Q: What does DFT (LDA) give for titanium monosilicide (space group Cmmm) ((001) plane strained biaxially by +3%)?
A: The d_max from Si to its first coordination shell is 2.801 Å and the out-of-plane strain normal to (001) is -2.515 %.

Task: estimate the DFT-PBE result for GeSi2O6 (space group C2) ((100) plane strained biaxially by -0.75%).
Answer: d_max from Si to its first coordination shell 1.647 Å and out-of-plane strain normal to (100) 0.436 %

Q: What does DFT-PBE give for ordered NiSi0.75Ge0.25 (space group Pm) ((001) plane strained biaxially by -2.25%)?
A: The d_max from Si to its first coordination shell is 2.691 Å and the out-of-plane strain normal to (001) is 2.660 %.

Q: What does DFT (LDA) give for SnSi2O6 (space group C2) (-1% axial strain in the [100] direction)?
A: The d_max from Si to its first coordination shell is 1.632 Å and the average Poisson strain is 0.295 %.

Q: What does DFT (r2SCAN) give for TiSi2GeO8 (space group P-1) (at 4 GPa)?
A: The d_max from Si to its first coordination shell is 1.832 Å and the (V − V0)/V0 is -1.434 %.

Task: estimate the DFT-PBE result for TiSi2O6 (space group C222) ((001) plane strained biaxially by -2%).
Answer: d_max from Si to its first coordination shell 1.630 Å and out-of-plane strain normal to (001) 2.450 %

Task: estimate the DFT (r2SCAN) result for ZrTiSi4 (space group F222) (+0.8% biaxial strain in the (010) plane).
Answer: d_max from Si to its first coordination shell 3.324 Å and out-of-plane strain normal to (010) -0.176 %

Q: What does DFT-PBE give for ordered Zr0.25Ti0.75Si (space group Pm) ((100) plane strained biaxially by +1.2%)?
A: The d_max from Si to its first coordination shell is 2.883 Å and the out-of-plane strain normal to (100) is -0.615 %.

Task: estimate the DFT (LDA) result for Ru5Si3 (space group Pbam) (-2.4% axial strain in the [001] direction).
Answer: d_max from Si to its first coordination shell 3.092 Å and average Poisson strain 0.959 %

Task: estimate the DFT-PBE result for orthorhombic tridymite (SiO2) (space group C2221) (-1.5% uniaxial strain along [010]).
Answer: d_max from Si to its first coordination shell 1.626 Å and average Poisson strain 0.366 %

Task: estimate the DFT-PBEsol result for ordered NiGe0.5Si0.5 (space group Pmc21) (-3.6% axial strain in the [100] direction).
Answer: d_max from Si to its first coordination shell 2.724 Å and average Poisson strain 1.687 %

Q: What does DFT (r2SCAN) give for NbTiSi4 (space group Pmma) ((001) plane strained biaxially by -4.5%)?
A: The d_max from Si to its first coordination shell is 3.185 Å and the out-of-plane strain normal to (001) is 3.961 %.

Q: What does DFT-PBEsol give for NiCo4Si10 (space group Immm)?
A: The d_max from Si to its first coordination shell is 2.685 Å.

Task: estimate the DFT-PBE result for NiPtSi2 (space group Pmc21) ((100) plane strained biaxially by +3%).
Answer: d_max from Si to its first coordination shell 2.772 Å and out-of-plane strain normal to (100) -3.713 %

Task: estimate the DFT-PBE result for Sc2GeSiO7 (space group Cm) ((010) plane strained biaxially by +2.4%).
Answer: d_max from Si to its first coordination shell 1.672 Å and out-of-plane strain normal to (010) -2.480 %

Task: estimate the DFT-PBE result for open-framework silicon (Si24) ((001) plane strained biaxially by -1.5%).
Answer: d_max from Si to its first coordination shell 2.392 Å and out-of-plane strain normal to (001) 0.864 %